Calculated properties

r²SCAN+U predicts that Na3MnF6 (space group P21/c) has a mean Na Bader volume of 8.2 Å^3, a mean Mn Bader volume of 7.5 Å^3 and a mean F Bader volume of 15.3 Å^3.
r²SCAN+rVV10 predicts that Y4PtPTe2 (space group P2/m) has a mean Y Bader volume of 15.9 Å^3, a mean Pt Bader volume of 35.4 Å^3, a mean P Bader volume of 31.9 Å^3 and a mean Te Bader volume of 40.0 Å^3.
r²SCAN+U gives C-type CrP3O9 a mean Cr Bader volume of 7.6 Å^3, a mean P Bader volume of 2.8 Å^3 and a mean O Bader volume of 15.4 Å^3.
DFT-r2SCAN predicts that YZnGa (space group P63/mmc) has a mean Y Bader volume of 16.4 Å^3, a mean Zn Bader volume of 19.7 Å^3 and a mean Ga Bader volume of 24.2 Å^3.
DFT-r2SCAN gives Ba2Sr2Ca3 (space group R-3m) a mean Ba Bader volume of 48.2 Å^3, a mean Sr Bader volume of 35.9 Å^3 and a mean Ca Bader volume of 65.9 Å^3.
DFT-r2SCAN gives La2PtCuGe2 (space group P-6m2) a mean La Bader volume of 22.2 Å^3, a mean Pt Bader volume of 25.8 Å^3, a mean Cu Bader volume of 18.6 Å^3 and a mean Ge Bader volume of 23.6 Å^3.
r²SCAN+rVV10 predicts that AgInGa2Br8 (space group P-3) has a mean Ag Bader volume of 19.8 Å^3, a mean In Bader volume of 35.1 Å^3, a mean Ga Bader volume of 12.6 Å^3 and a mean Br Bader volume of 35.6 Å^3.
DFT-r2SCAN gives Mg2Pd3Hg (space group Cmmm) a mean Mg Bader volume of 5.6 Å^3, a mean Pd Bader volume of 22.0 Å^3 and a mean Hg Bader volume of 20.2 Å^3.
DFT-r2SCAN gives KCoTiS3 (space group P21/m) a mean K Bader volume of 20.6 Å^3, a mean Co Bader volume of 11.8 Å^3, a mean Ti Bader volume of 9.1 Å^3 and a mean S Bader volume of 26.9 Å^3.
DFT-r2SCAN gives Mg3HfZr (space group P63mc) a mean Mg Bader volume of 11.9 Å^3, a mean Hf Bader volume of 36.6 Å^3 and a mean Zr Bader volume of 38.3 Å^3.
r²SCAN+rVV10 predicts that KBr4 (space group P-1) has a mean K Bader volume of 21.6 Å^3 and a mean Br Bader volume of 36.2 Å^3.
DFT-r2SCAN gives Sc6BiP2S3 (space group C2/m) a mean Sc Bader volume of 11.1 Å^3, a mean Bi Bader volume of 34.2 Å^3, a mean P Bader volume of 27.8 Å^3 and a mean S Bader volume of 26.5 Å^3.